Computed values

Task: estimate the r2SCAN result for Rh₂Ti₂SbAs (space group Pm).
Answer: formation energy from the elements -1.0 eV atom⁻¹

Q: What does r2SCAN give for AlNiFeSc (space group F4̄3m)?
A: The Bader volume averaged over Sc sites is 9.9 Å³, the Bader volume averaged over Fe sites is 17.6 Å³, the Bader volume averaged over Ni sites is 18.1 Å³ and the Bader volume averaged over Al sites is 10.4 Å³.

Q: What does r2SCAN give for ZnRhGe (space group I4/mmm)?
A: The principal component of the electric field gradient at the germanium site is -5.94 ×10²¹ V/m², the η of the EFG at Ge is 0.00, the modulus of the germanium nuclear quadrupole coupling e²Qq/h is 28.1 MHz and the position of the highest-frequency peak in the germanium NQR spectrum is 4.69 MHz.

Q: What does r2SCAN give for NaNiIO6 (space group P312)?
A: The electron effective mass m* is 4.40 m₀.

Task: estimate the r2SCAN+rVV10 result for TlFrS₄ (space group P1).
Answer: effective hole mass along a direction tilted 20° from the normal to the a–b plane 1.0 m₀, hole effective mass along a direction 5° from [110] 1.2 m₀ and hole effective mass along a direction 19° from [11̄0] 2.4 m₀

Q: What does r2SCAN+rVV10 give for Pu₃NpCs₃Te₈ (space group R3̄m)?
A: The total magnetic moment per atom is 1.2 Bohr magnetons per atom.

Task: estimate the r2SCAN result for Al₆Cr (space group Cmcm).
Answer: C44 51.4 GPa, C55 50.1 GPa and C66 65.9 GPa

Task: estimate the r2SCAN+rVV10 result for MnCaBaTe₃ (space group Cmcm).
Answer: modulus of the calcium nuclear quadrupole coupling e²Qq/h 0.161 MHz, position of the highest-frequency peak in the calcium NQR spectrum 0.034 MHz, principal component of the electric field gradient at the manganese site -2.09 ×10²¹ V/m², η of the EFG at Mn 0.60, modulus of the manganese nuclear quadrupole coupling e²Qq/h 16.7 MHz and position of the highest-frequency peak in the manganese NQR spectrum 4.72 MHz

Task: estimate the r2SCAN result for RuIrP (space group F-43m).
Answer: optical dielectric constant (real part, 633 nm) -7.2 and dielectric loss factor ε″ at 633 nm wavelength 5.5

Q: What does r2SCAN+rVV10 give for Ba2MgPuS5 (space group Cmc21)?
A: The saturation magnetisation μ_0M_s is 0.20 T.

Task: estimate the r2SCAN result for ZnPdSr (space group P6₃/mmc).
Answer: modulus of the palladium nuclear quadrupole coupling e²Qq/h 82.3 MHz, position of the highest-frequency peak in the palladium NQR spectrum 24.7 MHz, principal component of the electric field gradient at the zinc site 7.64 ×10²¹ V/m², η of the EFG at Zn 0.00, modulus of the zinc nuclear quadrupole coupling e²Qq/h 22.5 MHz and position of the highest-frequency peak in the zinc NQR spectrum 6.76 MHz

Task: estimate the r2SCAN result for Ru₆Zr₅Hf (space group Immm).
Answer: Hf 5d electron count per atom (filled states) 2.8, occupied Hf 5d band center relative to the Fermi level -3.01 eV, Zr 4d electron count per atom (filled states) 2.9, occupied Zr 4d band center relative to the Fermi level -3.00 eV, Ru 4d electron count per atom (filled states) 7.4 and occupied Ru 4d band center relative to the Fermi level -2.84 eV

Q: What does r2SCAN+rVV10 give for AgTe₂Se (space group I4/mmm)?
A: The Ag 4d electron count per atom (filled states) is 9.8, the occupied Ag 4d band center relative to the Fermi level is -4.22 eV, the Te 5s electron count per atom (filled states) is 1.9, the occupied Te 5s band center relative to the Fermi level is -11.59 eV, the Te 5p electron count per atom (filled states) is 4.1 and the occupied Te 5p band center relative to the Fermi level is -3.49 eV.

Q: What does r2SCAN give for PtPd₂Hf (space group I4/mmm)?
A: The ε″ (interband, 0.5 eV) is 27, the ε″ (interband, 0.75 eV) is 20, the ε″ (interband, 1 eV) is 18, the ε″ (interband, 1.25 eV) is 17, the ε″ (interband, 1.5 eV) is 14 and the ε″ (interband, 2 eV) is 15.

Q: What does r2SCAN give for Bi₃Pd₁₂V (space group P4/mmm)?
A: The calculated SOC-corrected band gap is 0.00 eV.

Q: What does r2SCAN give for Rh₄SiAs₃ (space group Pm)?
A: The volume-specific absorption cross-section σ_abs/V of a small sphere in H₂O (400–700 nm) is 11 μm²/μm³ and the volume-specific absorption cross-section σ_abs/V of a small sphere in H₂O (700–1350 nm) is 4.2 μm²/μm³.

Q: What does r2SCAN give for CaGeIrO5 (space group C2/c) (remark: elastically unstable)?
A: The ρ is 6.60 g/cc.

Q: What does r2SCAN+U+rVV10 give for AuFe₂RbCl₈ (space group P1̄)?
A: The Fe–Cl nearest-neighbor distance is 2.18 Å, the Au–Cl nearest-neighbor distance is 2.31 Å and the Rb–Cl nearest-neighbor distance is 3.30 Å.

Task: estimate the r2SCAN result for SnGa₂Zn₂ (space group I4/mmm).
Answer: width of the hyperbolic region 0.00 eV and average interband contribution to Im(ε) in the 800–2500 nm range 76

Q: What does r2SCAN give for Ca3AuIn2 (space group P4/mmm)?
A: The D(EF) with spin-orbit interaction is 0.50 per eV per atom.

Q: What does r2SCAN give for Ga₆PtPdBa₂ (space group R3̄m)?
A: The bulk elastic modulus is 74 GPa.

Q: What does r2SCAN give for SnZnAsP (space group I2₁2₁2₁)?
A: The occupied As 4s band center relative to the valence band maximum is -10.84 eV, the As 4p electron count per atom (filled states) is 4.0, the occupied As 4p band center relative to the valence band maximum is -2.78 eV, the P 3p electron count per atom (filled states) is 4.1 and the occupied P 3p band center relative to the valence band maximum is -3.05 eV.

Q: What does r2SCAN give for Mg14HfAl (space group Amm2)?
A: The volume-specific absorption cross-section σ_abs/V of a small sphere in H₂O (400–700 nm) is 9.6 μm²/μm³ and the volume-specific absorption cross-section σ_abs/V of a small sphere in H₂O (700–1350 nm) is 2.2 μm²/μm³.

Q: What does r2SCAN+SOC give for RhTeBr (space group P3m1)?
A: The VB spin splitting is 130 meV, the linear spin-splitting coefficient for holes is 0.32 eV Å and the spin-orbit-induced spin splitting in the conduction band is 6 meV.